Simulation summary

compound & space group & case & functional & remark & surface energy [J/m2] \\
\hline
TlHf2S4 & P2/c & (100) surface & r²SCAN & - & 0.13 \\
(31-1)-oriented TlF$_3$·H$_2$O surface & Cm & - & r2SCAN+rVV10 & - & 0.52 \\
(210)-oriented Mg$_2$Ir$_5$AlB$_2$ surface & P4/mbm & - & r²SCAN & - & 2.28 \\
Lu3YN4 & P63/mmc & (10-10) surface & r²SCAN & - & 1.39 \\
(010)-oriented TeO$_2$ surface & P2$_1$/c & - & r²SCAN & - & 0.36 \\
(010)-oriented Ga$_2$Sn$_2$S$_5$ surface & Pna2$_1$ & - & r²SCAN & - & 0.35 \\
orthorhombic BeSiN2 & Pna21 & (110) surface & r²SCAN & - & 2.44 \\
(001)-oriented CaAu surface & Pnma & - & r²SCAN & - & 0.75 \\
(111)-oriented CsWS$_3$ surface & C2/m & - & r2SCAN+rVV10 & - & 0.20 \\
(10-10)-oriented Pd$_2$Bi$_3$ surface & P6$_3$/mmc & - & r²SCAN & - & 0.48 \\
(201)-oriented KNiBO$_3$ surface & P2$_1$3 & - & r2SCAN+U & - & 0.65 \\
(10-11)-oriented Dy$_{15}$AsO$_{24}$ surface & R3 & - & r²SCAN & - & 1.17 \\
(101)-oriented SrCrO$_3$ surface & P4/mmm & - & r²SCAN & - & 0.88 \\
ScGa3O6 & P-1 & (100) surface & r²SCAN & - & 0.63 \\
LiMg4RhF12 & I41md & (100) surface & r²SCAN & - & 0.67 \\
(0001)-oriented CaZrTeO$_6$ surface & P312 & - & r²SCAN & - & 0.76 \\
(001)-oriented Os$_4$ZnGa$_6$Si surface & P2 & - & r²SCAN & - & 2.05 \\
(31-42)-oriented Ir$_2$Sb$_3$As$_3$ surface & R-3 & - & r2SCAN+rVV10 & - & 1.42 \\
(10-10)-oriented Be$_4$TeSe$_3$ surface & P3m1 & - & r2SCAN+rVV10 & - & 0.55 \\
TaRh3Al2 & P4/mmm & (102) surface & r²SCAN & - & 2.53 \\
Zr4PbO2 & P63/mmc & (0001) surface & r²SCAN & - & 1.09 \\
(20-21)-oriented Hf$_3$Ta$_2$Si$_3$N surface & P6$_3$/mcm & - & r²SCAN & - & 2.62 \\
(2-1-12)-oriented PbSb2O6-type SrSb$_2$O$_6$ surface & P-31m & - & r²SCAN & - & 1.08 \\
(10-11)-oriented Sr$_{10}$O(AsO$_4$)$_6$ surface & P-6 & - & r²SCAN & - & 0.75 \\
(001)-oriented Li$_5$Ta$_{24}$Se$_{49}$ surface & Cm & - & r2SCAN+rVV10 & - & 0.13 \\
(120)-oriented BiHf$_7$Si$_7$BO$_{32}$ surface & Pmm2 & - & r2SCAN+rVV10 & may be polar & 1.63 \\
(001)-oriented Ho$_2$Ge$_2$O$_7$ pyrogermanate surface & - & - & r²SCAN & - & 1.21 \\
(10-2)-oriented MgInAs surface & P2$_1$/m & - & r²SCAN & - & 0.46 \\
(40-1)-oriented Sb$_7$Te surface & C2/m & - & r2SCAN+rVV10 & - & 0.43 \\
TiTc2Si & Fm-3m & (211) surface & r²SCAN & - & 2.45 \\
Ca5Pb2O8 & Immm & (001) surface & r²SCAN & - & 0.62 \\
(100)-oriented Na$_2$GeSe$_3$ surface & Cmc2$_1$ & - & r2SCAN+rVV10 & - & 0.25 \\